Simulation summary

mBJ gives Ga substituting for Sn in MgPbSnSe3 (P3m1) (1 in 4) (remark: doubtful: the moment doesn't fit the electron count, so bands are partly filled on this k-mesh) a total magnetic moment per cell of 0.889 Bohr magnetons and a maximum atom-resolved spin moment of 0.235 Bohr magnetons.
PBEsol+D3 predicts that In4Sn2GaBi (P-4m2) (remark: doubtful: it includes the strain energy of another functional's geometry) has an In$_{6}$GaBi–Sn$_{6}$GaBi mixing energy (P4/mmm endmembers as reference) of 0.041 meV/atom.